Simulation summary

When CVMo (P-3m1) (SL with (m, n) = (4, 4)) is calculated with AM05, the atomic volume is 11.5 Å³/atom. When NbVFe (P4/mmm) (1 + 1 superlattice) is calculated with DFT-r2SCAN (remark: doubtful), the density of states N(E) averaged over approximately E_F ± 0.4 eV is 0.626 states/eV per atom, the spin polarization near E_F is 5.78 %, the G_VRH is 76.99 GPa, the isotropic Young's modulus in the Voigt–Reuss–Hill (VRH) scheme is 198.9 GPa, the maximum spin magnetic moment on a single atom is 2.509 μ_B and the m_L (most magnetic element) is 0.034 μ_B. When HfZrNb2 (Cmm2) is calculated with optB86b-vdW, the density of states N(E) averaged over approximately E_F ± 0.4 eV is 1.478 states/eV per atom. When AgLaPd₂Al₂ (P-3m1) is calculated with N12, the calculated bandgap is 0.00 eV. When Fe2NiAl (F-43m) is calculated with PET-OMat-S (machine-learned potential), the VRH Poisson's ratio is 0.284, the speed of sound (longitudinal, polycrystalline) is 6.314 km/s, the S-wave velocity of the polycrystalline material is 3.468 km/s and the Debye temperature derived from elastic moduli is 507.2 K. We ran vdW-DF2 on MnPd₄Ni₃ (I4/mmm) and found that its net magnetization is 0.84 μ_B/atom. When Mg₃ZnSeSTe₂ (Pmm2) (SL with (m, n) = (1, 1)) is calculated with PET-MAD-S 1.6 (machine-learned potential), the bulk modulus B_0 is 46 GPa. We ran DFT-PBEsol on PdCuTe2Se2 (P2/m) (3 + 3 superlattice) and found that its calculated bandgap is 0.00 eV. When La2CuAuIn2Ga4 (Pmm2) (1 + 1 superlattice) is calculated with DFT-r2SCAN, the density of states N(E) averaged over approximately E_F ± 0.4 eV is 0.294 states/eV per atom. When Ti₂CO (P4/mmm) is calculated with DFT-PBEsol, the enthalpy of formation is -1.82 eV/atom. When B19 TiAu (Pmma) is calculated with DFT-r2SCAN, the calculated bandgap is 0.00 eV. We ran DFT-r2SCAN on InVO4 (I41/a) and found that its ρ is 5.780 g/cm³, its ⟨d_NN⟩ is 1.816 Å, its unit-cell edge length a is 4.910 Å, its cell length c is 10.95 Å and its average bond length from In to its 8 closest atoms is 2.285 Å. When InVO4 (phase not stated) is measured, the density is 4.61 g/cm³ (crystalline phase). We ran SCAN+rVV10 on orthorhombic SrCuO₂ (remark: doubtful: it includes the strain energy of another functional's geometry) and found that its enthalpy of formation is -2.01 eV/atom. We ran DFT-HSE06 on BaAg₂Sb₂ (I4/mmm) and found that its density of states N(E) averaged over approximately E_F ± 0.4 eV is 0.273 states/eV per atom. When CsKNbVN₄ (Pmm2) (SL with (m, n) = (2, 2)) is calculated with DFT-r2SCAN, the m_e* is 0.35 m₀. We ran DFT-r2SCAN on Nb2B3 (Cmcm) and found that its atomic volume is 10.1 Å³/atom. We ran DFT-r2SCAN on Mg₂Ag₃In (P-3m1) and found that its atomic volume is 18.5 Å³/atom. When BaCa₂Mg (P4mm) is calculated with DFT-PBEsol, the atomic volume is 39.8 Å³/atom. When YHoGa₄ (F-43m) (SL with (m, n) = (1, 1)) is calculated with r2SCAN+SOC, the net magnetization is 0.68 μ_B/atom. When a two-dimensional structure of InSb₂Se is calculated with r2SCAN+D3(BJ), the unit-cell edge length a is 4.055 Å, the ⟨d_NN⟩ is 2.768 Å and the thickness t measured between outermost atomic centres is 5.259 Å. When PbO (Pmn2₁) is calculated with r2SCAN+rVV10 (remark: doubtful), the m_e* is 0.31 m₀. When MgCdTeSe (Cm) (SL with (m, n) = (2, 2)) is calculated with DFT-r2SCAN, the atomic volume is 24.6 Å³/atom. We ran DFT-PBEsol on NiAuCuIn (P4₂/mmc) and found that its density of states N(E) averaged over approximately E_F ± 0.4 eV is 0.411 states/eV per atom. When BaSrGaNbO₆ (R-3m) (SL with (m, n) = (2, 2)) is calculated with DFT-PBEsol (remark: doubtful), the m_e* is 1.33 m₀. We ran DFT-r2SCAN on ScTiGe (P4/nmm) and found that its reflectivity R(λ = 589 nm) is 50.19 %, its real part of the complex refractive index at 589 nm is 3.738, its optical constant k at λ = 589 nm is 2.751, its real part of the complex refractive index at 193 nm is 1.849 and its optical constant k at λ = 193 nm is 2.352. When a two-dimensional structure of BSe (parallel bilayer, Se-on-B stacking) is calculated with DFT (LDA), the electron affinity is 3.39 eV. We ran SevenNet-0 (machine-learned potential) on V₄MoWMnFe (Pmm2) (SL with (m, n) = (1, 1)) and found that its atomic volume is 13.2 Å³/atom. When Ca₂AgMg (P2₁/m) is calculated with v2-sregTM, the density of states N(E) averaged over approximately E_F ± 0.4 eV is 0.757 states/eV per atom. When ZrTiMn₂Co₂ (Imm2) (SL with (m, n) = (1, 1)) is calculated with BLYP, the density of states N(E) averaged over approximately E_F ± 0.4 eV is 1.203 states/eV per atom, the spin polarization near E_F is -5.03 % and the maximum spin magnetic moment on a single atom is 0.752 μ_B. We ran SOGGA on a two-dimensional structure of Mn₂SSe₂ (bilayer, parallel stacking, Se over Se) and found that its electron work function is 5.26 eV. We ran PET-OMat-S (machine-learned potential) on Fe₄Pt₆CoNi (P4/mmm) (SL with (m, n) = (1, 1)) and found that its atomic volume is 13.8 Å³/atom. We ran DFT-r2SCAN on FeCoPd3 (R3m) and found that its density of states N(E) averaged over approximately E_F ± 0.4 eV is 0.825 states/eV per atom, its spin polarization near E_F is -65.66 % and its maximum spin magnetic moment on a single atom is 3.156 μ_B.